- cleavage of hydrogen from surface-bound CH3NH2, with CH2NH2 and H both staying adsorbed, on Al3Ta(110) terminated by aluminum: rev-vdW-DF2 (remark: this method missed its lab check) E_TS − E_IS, with the adsorbed reactant as initial state 1.61 eV, energy of the activated complex relative to the reactant in the gas phase 0.52 eV
- Al(CH3)2ClF* dissociation to Al(CH3)2Cl* + F* on the IrAl(110) surface exposing both Al and Ir: r2SCAN+rVV10//rev-vdW-DF2 (remark: the same calculation in rev-vdW-DF2 missed its lab check) E_TS − E_IS, with the adsorbed reactant as initial state 1.10 eV
- surface reaction SiHCl(a) → SiCl(a) + H(a) on the Si termination of TiSi(210) (unit cell axes b < c < a): RPBE//rev-vdW-DF2 E_TS − E_IS, with the adsorbed reactant as initial state 0.57 eV
- the reaction Ti(CH3)Cl* → Ti(CH3)* + Cl* on Al-terminated γ-TiAl(110): optB88-vdW//rev-vdW-DF2 (remark: the same calculation in rev-vdW-DF2 missed its lab check) E_TS − E_IS, with the adsorbed reactant as initial state 0.95 eV